First-principles data

[r2SCAN+rVV10] SrMo2N3 in C2/m, (001) surface: specific surface energy = 1.21 J/m^2
[PBE] Li2IrGa in F-43m: formation energy from the elements = -0.42 eV per atom
[r2SCAN] B-type thulium monosilicate (remark: 4f moments left out): net spin moment = 0.00 μB/atom
[PBEsol] Li2BaCaH6 in P4/mmm: calculated band-gap energy = 1.58 eV
[r2SCAN] Li2Ca3S4 in C2/c: calculated density = 2.29 g/cm^3, energy above the lowest-energy combination of other phases = 117 meV per atom, cohesion energy = 4.38 eV per atom
[PBEsol] ZrO2: monoclinic ZrO2 with 1 Nb added, and 2 O and 1 Zr removed, in charge state +2, structure 09d497: E − E_start = -0.56 eV
[PET-MAD, on a structure that it relaxed and DFT didn't] MgRhSn in Pnma, (101)-oriented surface: ΔE_ads of H* (MLFF energy, MLFF-optimised geometry) = -0.80 eV, CO adsorption energy from relaxation with a machine-learned potential = -1.99 eV, ΔE_H* − ΔE_CO* (ML potential, structure optimized with the same potential) = 1.19 eV
[HSE06] NpO2 in Fm-3m: calculated E_g^dir = 2.98 eV, calculated density = 11.27 g/cm^3; vs expt.: density = 11.14 g/cm³ (fluorite)
[r2SCAN+rVV10] Rb3Hg2Cl7 in I4/mmm: calculated density = 4.13 g/cm^3, cohesion energy = 2.68 eV per atom
[DD-r2SCANH with spin-orbit coupling] AlTaO4 (aluminum orthotantalate) in I41md: calculated band-gap energy = 5.25 eV
[r2SCAN] PbZrMo2S6 in P63/m: net spin moment = 0.00 μB/atom
[r2SCAN] Cu2ZnSiO4 in C2/m: calculated density = 5.71 g/cm^3, cohesion energy = 4.77 eV per atom
[r2SCAN] UScSi in P4/nmm: formation energy from the elements = -0.55 eV per atom
[PBE] Pa3Si in Pm-3m, (211)-oriented surface: work function φ = 3.33 eV
[r2SCAN] NiV2S4 in C2/m: average volume per atom = 16.1 Å³/atom
[r2SCAN] BaHgF4 in C2/m: formation energy from the elements = -2.85 eV per atom
[r2SCAN+rVV10, averaged at 300 K] HgCd2F6 in I4/mmm: direction-averaged hole mass = 15.51 m0
[r2SCAN] KPd3In2 in P6/mmm: formation energy from the elements = -0.46 eV per atom
[r2SCAN] Zn3V2O8 (trizinc divanadate) in Imm2: average volume per atom = 11.4 Å³/atom
[r2SCAN] EuRu2CP in Cmcm: calculated density = 8.78 g/cm^3, energy above the lowest-energy combination of other phases = -3 meV per atom, cohesion energy = 5.78 eV per atom, electronic density of states at the Fermi level N(E_F) = 0.74 per eV per atom
[r2SCAN] DyOs2SiC in Cmcm (remark: 4f levels left out): calculated band-gap energy = 0.00 eV
[DD-r2SCANH] phase III disodium sulfate: calculated band-gap energy = 10.14 eV
[r2SCAN+rVV10] YScAu2 in Fm-3m: calculated density = 10.43 g/cm^3, energy above the lowest-energy combination of other phases = 44 meV per atom, cohesion energy = 4.89 eV per atom, electronic density of states at the Fermi level N(E_F) = 0.53 per eV per atom
[r2SCAN] La2CuSi2 in Cmcm: average volume per atom = 23.2 Å³/atom